{"formula": "RuOF₂ on Ru(0001)", "xc": "detailed balance with unit sticking on RPBE//rev-vdW-DF2", "remark": "the same calculation in rev-vdW-DF2 missed its lab check on binding energies; some starts fell apart, so it may be short-lived", "log10(k_des/s⁻¹) at 200 °C": -12.5, "log10(k_des/s⁻¹) at 300 °C": -7.2, "log10(k_des/s⁻¹) at 400 °C": -3.6}